Simulation summary

| formula | space group | system | functional | remark | result |
|---|---|---|---|---|---|
| ordered AlIn<sub>0.5</sub>Ga<sub>0.5</sub>O<sub>3</sub> | R3 | - | r²SCAN | - | reciprocal of the direction-averaged inverse hole effective mass 1.679 mₑ; Γ-point frequency of the computational cell's topmost phonon branch 713.4 cm⁻¹ |
| HfWO<sub>5</sub> | Pmm2 | N<sub>O</sub> (site 3 of 6), doped with 5% nitrogen | GGA-PBEsol | - | net μ<sub>spin</sub> per cell 0.992 μ_B; max. atomic spin moment m<sub>s</sub> 0.143 μ_B |
| TaTi<sub>3</sub>Si<sub>4</sub> | Pmmm | - | DFT-LDA | - | N(E) within ~0.4 eV of E<sub>F</sub> 0.586 states/eV per atom |
| zinc-blende Si<sub>0.5</sub>Ge<sub>0.5</sub>(1 1 0) surface | - | 4.0 Å thick hydrogen-passivated film | GGA-PBE | - | excess energy per unit surface area vs. the bulk and free H<sub>2</sub> molecules 0.200 J/m2 |
| RuNi2Si6 | Immm | (001) surface, 17.4 Å film | r²SCAN | - | vacuum work function 5.13 eV |
| rutile VO2 | P42/mnm | - | GGA-PBE | - | N(E) within ~0.2 eV of E<sub>F</sub> 0.513 states/eV per atom; spin polarisation of the electronic states near the Fermi level 96.61 %; max. atomic spin moment m<sub>s</sub> 1.051 μ_B |
| In2PSb | P3m1 | - | PET-OMAD-S (machine-learned potential) | - | formation energy per atom -0.08 eV/atom |
| NbS<sub>2</sub>Cl<sub>2</sub> | C2/m | atomically thin sheet, 1 layer thick | GGA-PBE | - | E<sub>vac</sub> − E<sub>CBM</sub> 3.97 eV |
| Pb<sub>5</sub>SnO<sub>6</sub> | Pm | - | PBE0@PBE | - | theoretical E<sub>g</sub> 2.29 eV |
| Fe<sub>2</sub>CoNiB<sub>2</sub> | Fmm2 | - | r²SCAN | - | N(E) within ~0.4 eV of E<sub>F</sub> 0.586 states/eV per atom; spin polarisation of the electronic states near the Fermi level -50.12 %; max. atomic spin moment m<sub>s</sub> 2.304 μ_B |
| Janus SnSSe | P3m1 | sheet, 3 layers | PBE+D3(BJ) | doubtful | ionization potential 6.36 eV |
| Hf2Ni2PbSi | P-4m2 | - | GGA-PBEsol | - | mean atomic volume 17.3 Å^3/atom |
| ordered WS<sub>0.5</sub>Se<sub>1.5</sub> | P3m1 | Bi<sub>W</sub> (next to 3 S and 3 Se), 1 out of 8 | r2SCAN+D3(BJ) | - | ΔE<sub>sub</sub> 5.29 eV |
| Cs<sub>4</sub>H<sub>4</sub>SeS<sub>3</sub>O<sub>16</sub> | P1 | - | PBE0@PBE | - | theoretical E<sub>g</sub> 6.98 eV |
| In2SeS | R3m | - | DFT-LDA | doubtful: it includes the strain energy of another functional's geometry | formation energy per atom -0.53 eV/atom |
| CoNiSi(1 0 0) surface | Pmn2<sub>1</sub> | thickness t = 3.7 Å | r²SCAN | - | vacuum work function 4.73 eV |